Calculated properties

According to DFT-PBEsol, InGa3Al2P6 (space group P3m1) (remark: doubtful) has a static relative permittivity of 11.9.
At the mTASK level, trigonal Bi1 Cl6 Tl1 (space group P312, #149) shows a computed energy gap of 2.88 eV.
According to MACE-MPA-0 (machine-learned potential), tetragonal Co4 Si1 (space group I4/m, #87) has a Hill-averaged shear modulus GH of 83.82 GPa, an aggregate Young's modulus Y (VRH) of 222.4 GPa, a second-order elastic constant C11 of 294.3 GPa, a second-order elastic constant C12 of 158.9 GPa, a second-order elastic constant C13 of 179.4 GPa and a second-order elastic constant C33 of 299.5 GPa.
According to DFT-PBEsol, LaPtSi (space group I41md) (-1.5% biaxial strain in the (001) plane) has a volume per atom of 21.3 Å³ per atom.
According to DD-RSH-CAM, trigonal F6 Li1 Pt1 Rb1 (space group P312, #149) has a computed energy gap of 9.98 eV.
According to vdW-DF, tetragonal As1 Ba1 Br1 Mg1 (space group P4/nmm, #129) has a volume per atom of 31.4 Å³ per atom.
According to DFT-PBEsol, orthorhombic Ba2 Mg2 S3 Se1 (space group Pmm2, #25) (-1% uniaxial strain along [001]) has a strain energy of 0.668 meV atom⁻¹ and a tension-positive uniaxial stress of -0.846 GPa.
According to DFT-PBEsol, tetragonal Al1 B2 N3 (space group I-4m2, #119) (+1% biaxial strain in the (001) plane) has a frequency of the lowest Γ-point optical mode (negative values denote imaginary frequencies) of 332.8 1/cm, a Tr(κL)/3 at room temperature of 169.2 W m⁻¹ K⁻¹, an in-plane (⊥ c) lattice thermal conductivity at room temperature of 195.6 W m⁻¹ K⁻¹ and an average κL at room temperature (isotopically pure) of 180.7 W m⁻¹ K⁻¹.
According to WC, TiZrBi (space group I4/mmm) has a heat of formation of -0.20 eV per atom.
At the optB88-vdW level, orthorhombic ordered Hf0.5Ti0.5Si (space group Amm2, #38) shows a heat of formation of -0.69 eV per atom.
According to optPBE-vdW, orthorhombic N4 Ti1 V1 W2 (space group Pmm2, #25) (remark: doubtful: it includes the strain energy of another functional's geometry) has a heat of formation of -0.89 eV per atom.
At the DFT-HSE06 level, Cd2Zn3S2Te3 (space group R3m) (+1.6% biaxial strain in the (0001) plane) shows a computed energy gap of 1.06 eV.
At the HLE17 level, tetragonal As1 Ga4 N2 P1 (space group I-42m, #121) shows a computed energy gap of 0.00 eV.
At the PET-OMat-S (machine-learned potential) level, In2Ga2SbAs3 (space group Cm) shows a heat of formation of -0.22 eV per atom.
At the DFT-HSE06 level, tetragonal Cd2 Si2 Y1 (space group I4/mmm, #139) shows a computed energy gap of 0.00 eV.
According to DFT-PBEsol, tetragonal Au1 Hf2 W1 (space group P4/mmm, #123) has a volume per atom of 18.4 Å³ per atom.